Simulation summary

We ran HSEsol on orthorhombic MgInPTe in Pmn2₁, no. 31 and found that its cell volume per atom is 28.5 A^3/atom.